OH-terminated amorphous SiO2 (4.1 OH nm⁻²), reaction W(CO)6 → W(CO)5* + CO, 1.45 nm² supercell by rev-vdW-DF2//r2SCAN+rVV10 (remark: not checked against measurements; one patch of a glass that a learned potential made; the slab has a lower form) → reaction energy (from the separated reactants to the adsorbed products) 0.46 eV, reaction energy (from the separated reactants to the separated products) 0.54 eV, desorption energy of the gaseous product 0.09 eV
a-InGaZnO4 obtained at a quenching rate of 270 K ps⁻¹, O atom (bonded to 1 In and 3 Zn; 3.26 Å from the defect) at interstitial H (charge -1; as H on metal; nearest metals Zn at 1.7 Å, In at 1.8 Å, Ga at 3.0 Å, Zn at 3.0 Å and Ga at 3.5 Å) by DFT (r2SCAN) (remark: such values missed their lab check; a learned potential made the glass; usually not the lowest form at this charge) → quadrupole coupling C_Q of ¹⁷O 3.61 MHz, field-gradient asymmetry η 0.47
reaction Ir(MeCp)(chd)* + O* → Ir(cyclo[CH2CHCHCHCHCH])(MeCp)* + OH* on Ir(111) precovered with 7.4 O per nm², 1.61 nm² cell, chd: 1,3-cyclohexadiene by harmonic transition-state theory on rev-vdW-DF2 (remark: this method missed its lab check on clean surfaces' barriers; an adsorbed state may be short-lived; the barrier may be too high, as the path starts above the reactants' lowest state; may be too fast, as any rise to the separated fragments isn't counted) → log10 of the forward rate constant in s⁻¹ (200 °C, per site at unit coverages) 5.3, log10 of the forward rate constant in s⁻¹ (300 °C, per site at unit coverages) 6.8, log10 of the forward rate constant in s⁻¹ (400 °C, per site at unit coverages) 7.8
O on Se's site in free-standing monolayer 1T-SnSe2 by hybrid DFT (HSE06) → most stable charge with Fermi level in mid gap 0.00 e, only stable charge 0.00 e
Cl_Si defect 0.3 Å beneath the Ni/Si-terminated (111) surface of NiSi, shortest axis b, longest axis c, chlorine relaxes out of the lattice site by rev-vdW-DF2 (remark: this method missed its lab check on pure metals) → substitution energy (Cl taken from gaseous HCl minus ½ H2, Si returned to solid Si) 0.01 eV, segregation energy (from the like site 4.9 Å deep, negative if this site is favored) -2.90 eV
reaction Ti(N(CH3)2)2Cp(NH)* → Ti(N(CH3)2)2CpN* + H* on N/Ti-terminated TiN(100) by harmonic transition-state theory on RPBE//rev-vdW-DF2 → log10 of the forward rate constant in s⁻¹ (200 °C) 2.4, log10 of the forward rate constant in s⁻¹ (300 °C) 4.4, log10 of the forward rate constant in s⁻¹ (400 °C) 5.7, log10 of the backward rate constant in s⁻¹ (300 °C, per site at unit coverages) 10.2
Si0.5Ge0.5(100)-(2×1), with one Cl on each dimer atom, etch step (*Ge)2(*GeCl)SiCl → the surface without it + SiCl2(g) (SiCl2 leaving, with its neighbour's Cl), at the Si that starts bonded to Cl at 2.04, Ge at 2.38, Ge at 2.39 and Ge at 2.46 Å, whose 2.39 Å bond breaks, whose 2.38 Å bond breaks, whose 2.46 Å bond breaks, 1.22 nm² cell by r2SCAN+rVV10 (remark: for the first to leave a perfect terrace; one random arrangement of the alloy) → zero-point correction to the reaction energy (to the separated products) -0.10 eV
dissociation of adsorbed cyclo[C(CH2)CHCHCHCH] into cyclo[C(CH)CHCHCHCH]* and H* on Ru(0001) by harmonic transition-state theory on RPBE//rev-vdW-DF2 → log10 of the forward rate constant in s⁻¹ (200 °C) 5.5, log10 of the forward rate constant in s⁻¹ (300 °C) 6.8, log10 of the forward rate constant in s⁻¹ (400 °C) 7.7, log10 of the backward rate constant in s⁻¹ (300 °C, per site at unit coverages) 8.2, log10 of the reaction probability per collision from the gas (300 °C) 0.0
Ba-doped SrTiO3 perovskite (4 Ba replacing Sr per 8 f.u.), one quasi-random cell, (001) film clamped to the lattice of SrVO3, space group P42mc, pseudocubic axes a ≤ b, single domain at 0 K and fixed strain by DFT (LDA) (remark: the same calculation in r2SCAN+rVV10 missed its lab check; for one orientation of the dopants; the cell is polar, so this may be a frozen ferroelectric's response; omits the quantum motion that keeps real SrTiO3 non-polar) → mean static permittivity 43.0, static permittivity normal to the film 25.1, static permittivity along a 51.9, static permittivity along b 51.9, static permittivity along c 25.1
polar orthorhombic Hf0.5Zr0.5O2 (space group Pca2_1) with 12.5% of the cations replaced by Y and 12.5% by Ta, zero stress, single Hf12Zr12Y4Ta4O64 SQS cell, homogeneous polarization switching with polar and spacer layers interchanged by r2SCAN+rVV10 (remark: another path to the same state is lower) → volume per cation site (at the transition state) 36.10 Å³, theoretical band gap (at the transition state) 4.57 eV
cubic TaN(100) + 1.3 F/nm² (adsorbed on the bare surface), 0.77 nm² surface cell by r2SCAN+rVV10 (remark: the starting surface has a lower form) → work function 3.75 eV, change in work function from the unmodified surface 0.63 eV
reaction Al(CH3)(Cp)* → Al(CH3)* + (Cp)* on Al-terminated Al3Ta(110) by rev-vdW-DF2 (remark: the saddle has no imaginary mode on a rigid slab) → Al-C distance in the transition state (breaking bond) 3.05 Å, net Bader charge on the adsorbate in the transition state -0.62 e, zero-point correction to the forward barrier -0.01 eV